Calculated properties

When Fe13Ge3 in Pm-3m is calculated with r2SCAN, the a-axis lattice constant is 5.766 angstrom. Experimentally, Fe13Ge3 (Pm-3m) has a = 5.763 Å.
We ran MACE-MPA-0 (machine-learned potential) on La₃BiIn₄O₁₂ in Pm, monoclinic and found that its K_0 is 136 GPa.